First-principles data

DD-RSH-CAM with spin-orbit coupling run on cubic Cs₂NaAsBr₆ (space group Fm-3m) finished: calculated bandgap energy = 4.2 eV
r²SCAN run on trigonal LaSnSbO₆ (space group P312) finished: D_calc = 6.13 g/cm^3, E_hull (compound itself excluded from the hull) = -8 meV per atom, crystal binding energy relative to isolated atoms = 5.33 eV atom⁻¹
r2SCAN+rVV10 run on tetragonal KRhAs (potassium rhodium arsenide) (space group P4/nmm) finished: mean atomic volume = 28 Å³/atom
r²SCAN run on cubic LiGdCoH₆ (lithium gadolinium cobalt hydride) (space group F-43m) finished: magnetization M = 0.0 Bohr magnetons per atom
GGA-PBEsol run on fluorite-type PtIn₂ finished: lowest principal resistivity ρ_min at 300 K (phonon scattering only) = 5.71 μΩ·cm, ratio of the largest to the smallest principal resistivity = 1.00, ρ_ph(77 K) from Ziman's resistivity formula = 1.14 μΩ·cm, temperature coefficient of resistivity (TCR) due to electron-phonon scattering at 300 K = 0.35 % per K, Drude relaxation time at 300 K = 14.0 fs, PBEsol plasma energy = 7.84 eV
r²SCAN run on Ti2W4Tc (space group Cmmm) finished: ΔH_f = -0.2 eV atom⁻¹
r2SCAN+rVV10 run on Ba2ScHO3 (space group P4/nmm) finished: magnetization M = 0.0 Bohr magnetons per atom
r²SCAN run on orthorhombic LaB₂C₆ (space group Amm2) finished: ΔH_f = -0.1 eV atom⁻¹